[r2SCAN+rVV10] hydroxylated α-cristobalite SiO2(101) (single silanols, 4.9 OH/nm²), reaction O-Mg(C5H5)* + H2O2 → O-Mg(OOH)* + CpH (co-reactant's ligand exchange; following O-H* + MgCp2 → O-Mg(C5H5)* + CpH; the grafted Mg is bonded to one O and one OH of the surface), cell area 1.63 nm²: Hirshfeld charge on the reacting O atom in the transition state = -0.13 e, Hirshfeld charge on the reacting H atom in the transition state = 0.07 e, highest occupied level of the slab relative to the vacuum level after the reaction and removal of any gaseous product = -6.65 eV, slab LUMO energy relative to vacuum after the reaction step (any gaseous product removed) = -1.88 eV, net change over the step in the simulation cell's out-of-plane dipole (positive outwards, initial surface to final surface, any gas-phase product removed) = -0.16 e Å